At the r²SCAN ΔSCF on r²SCAN+rVV10 geometries level, a C atom (bonded to O and Cr, and to 3 Ru of the surface; one of 3 alike) of intact adsorbed Cr(CO)6 on Ru(0001)-(2×2) with 0.25 ML of O in hcp sites (θ = 0.99 nm⁻²) (remark: its lab check passed, but had no case like this; at best metastable, as a reacted form is lower) shows a C 1s binding energy (referenced to the Fermi level, calibrated to one measured line) of 285.37 eV.